Simulation summary

Within Boltzmann equation in r2SCAN, BaW2O6 in C2/m is found to have a coherence fraction κC/(κP + κC) at 300 K from r2SCAN BTE calculations of 3.00 %, a ratio of κL in the most conductive direction to that in the least conductive at 300 K (Boltzmann transport, r²SCAN) of 2.36, a smallest eigenvalue of the κL tensor at 300 K (r2SCAN-BTE) of 2.81 W m⁻¹ K⁻¹, an average relative linewidth ⟨Γ/ω⟩ at 300 K from the r2SCAN phonon Boltzmann equation of 1.80 % and an average κL (r2SCAN, 300 K) of 5.11 W m⁻¹ K⁻¹.